K3RbCl8F4 (I4/mmm) by PBEsol (remark: doubtful) → reciprocal of the direction-averaged inverse hole effective mass 2.120 m_e
Ga4PAsSb2 (I-4), N substituting for P, 1 in 4 by GW (G0W0@r2SCAN) → theoretical maximum gap around the Fermi energy 0.670 eV, theoretical highest occupied to lowest unoccupied eigenvalue gap 0.670 eV
(110) CoRu4Hf5 surface (P4/mmm), 6.8 Å film by PET-OMat-S (machine-learned potential) → γ_surf 2.07 J/m^2
GaAl5N2As4 (Cm) by r2SCAN → ΔEf -0.52 eV atom⁻¹